Within DFT-r2SCAN, an In atom (bonded to 5 O; 3.89 Å from the defect) at an O vacancy (charge 0; the missing O was bonded to 2 In and 1 Ga; nearest metals In at 1.7 Å, Ga at 1.7 Å, In at 1.8 Å, Zn at 3.4 Å and In at 3.8 Å) in amorphous InGaZnO4 of low density (4.75 g/cm³) (remark: not checked against measurements; a learned potential made the glass; with the core hole its sign may differ) is found to have an initial-state contribution to the In 1s binding energy shift from the average over In atoms in the defect-free film of -0.03 eV and an initial-state contribution to the In 1s binding energy shift, referenced to the same atom with no defect present of 0.05 eV.

Within DFT-r2SCAN, an In atom (bonded to 5 O and 1 H; to 5 O without the defect; 2.03 Å from the defect) at interstitial H (charge -1; as H on metal; nearest metals In at 1.8 Å, In at 2.0 Å, In at 2.5 Å, In at 3.3 Å and In at 3.7 Å) in non-crystalline In2O3 (remark: not checked against measurements; a learned potential made the glass; usually not the lowest form at this charge; without the cell's charged background, about 0.2 eV higher per unit of positive charge; with the core hole its sign may differ) is found to have an initial-state contribution to the In 1s binding energy shift from the average over In atoms in the defect-free film of -0.24 eV and an initial-state contribution to the In 1s binding energy shift, referenced to the same atom with no defect present of -0.35 eV.

An In atom (bonded to 5 O; 3.83 Å from the defect) at an O vacancy (charge +2; the missing O was bonded to 1 Ga and 2 Zn; nearest metals Zn at 2.4 Å, Zn at 2.5 Å, Ga at 2.7 Å, In at 2.9 Å and Ga at 3.4 Å) in amorphous mixed oxide of indium, gallium and zinc in the atomic proportions 5:1:3 was studied in DFT-r2SCAN (remark: not checked against measurements; a learned potential made the glass; without the cell's charged background, about 0.2 eV higher per unit of positive charge; with the core hole its sign may differ), where its initial-state contribution to the In 1s binding energy shift from the average over In atoms in the defect-free film equals -0.31 eV and its initial-state contribution to the In 1s binding energy shift, referenced to the same atom with no defect present equals 0.06 eV.

Within DFT-r2SCAN, an In atom (neighbours O at 2.05, 2.11, 2.12, 2.20, 2.23 and 2.27 Å; nearest metal Ga at 2.85 Å; 2.73 Å from the defect) at interstitial H (charge +1; as a hydroxyl; nearest metals In at 2.5 Å, In at 2.7 Å, In at 2.7 Å, In at 2.9 Å and In at 3.0 Å) in amorphous oxide of In and Ga in the atomic ratio 3:1 (remark: not checked against measurements; a learned potential made the glass; includes a lasting rearrangement of the glass; without the cell's charged background, about 0.2 eV higher per unit of positive charge; with the core hole its sign may differ) is found to have an initial-state contribution to the In 1s binding energy shift from the average over In atoms in the defect-free film of -0.55 eV and an initial-state contribution to the In 1s binding energy shift, referenced to the same atom with no defect present of 0.36 eV.

An In atom (bonded to 5 O; 3.22 Å from the defect) at interstitial H (charge -1; as a hydroxyl; nearest metals Zn at 2.5 Å, In at 2.6 Å, In at 2.6 Å, Ga at 2.7 Å and Zn at 2.9 Å) in amorphous mixed oxide of indium, gallium and zinc in the atomic proportions 5:1:6 was studied in DFT-r2SCAN (remark: not checked against measurements; a learned potential made the glass; it may ionize in a larger cell; metals trap two of the electrons, and in HSE06 such forms are almost never as stable as charge +1; without the cell's charged background, about 0.2 eV higher per unit of positive charge; with the core hole its sign may differ), where its initial-state contribution to the In 1s binding energy shift from the average over In atoms in the defect-free film equals 0.04 eV and its initial-state contribution to the In 1s binding energy shift, referenced to the same atom with no defect present equals -0.02 eV.

An In atom (bonded to 6 O; 3.90 Å from the defect) at an O vacancy holding one H (charge +1; as H on metal; the missing O was bonded to 2 In, 1 Ga and 1 Zn; nearest metals Ga at 2.0 Å, Zn at 2.2 Å, In at 2.4 Å, In at 2.6 Å and In at 2.8 Å) in amorphous mixed oxide of indium, gallium and zinc in the atomic proportions 4:1:1 was studied in DFT-r2SCAN (remark: not checked against measurements; a learned potential made the glass; without the cell's charged background, about 0.2 eV higher per unit of positive charge; with the core hole its sign may differ), where its initial-state contribution to the In 1s binding energy shift from the average over In atoms in the defect-free film equals 0.07 eV and its initial-state contribution to the In 1s binding energy shift, referenced to the same atom with no defect present equals 0.15 eV.

Within DFT-r2SCAN, an In atom (neighbours O at 2.08, 2.10, 2.20, 2.21, 2.26 and 2.38 Å; nearest metal Zn at 3.11 Å; 2.81 Å from the defect) at interstitial H (charge +1; as a hydroxyl; nearest metals Ga at 2.4 Å, In at 2.6 Å, In at 2.6 Å, Zn at 2.7 Å and In at 2.8 Å) in amorphous mixed oxide of indium, gallium and zinc in the atomic proportions 3:1:2 (remark: not checked against measurements; a learned potential made the glass; without the cell's charged background, about 0.2 eV higher per unit of positive charge; with the core hole its sign may differ) is found to have an initial-state contribution to the In 1s binding energy shift from the average over In atoms in the defect-free film of 0.05 eV and an initial-state contribution to the In 1s binding energy shift, referenced to the same atom with no defect present of 0.42 eV.

An In atom (bonded to 5 O and 1 H; to 5 O without the defect; 2.24 Å from the defect) at interstitial H (charge -1; as H on metal; nearest metals In at 1.9 Å, In at 2.2 Å, In at 2.5 Å, In at 3.4 Å and In at 3.6 Å) in amorphous mixed oxide of indium, gallium and zinc in the atomic proportions 10:1:1 was studied in DFT-r2SCAN (remark: not checked against measurements; a learned potential made the glass; usually not the lowest form at this charge; includes a lasting rearrangement of the glass; without the cell's charged background, about 0.2 eV higher per unit of positive charge; with the core hole its sign may differ), where its initial-state contribution to the In 1s binding energy shift from the average over In atoms in the defect-free film equals 0.07 eV and its initial-state contribution to the In 1s binding energy shift, referenced to the same atom with no defect present equals -0.14 eV.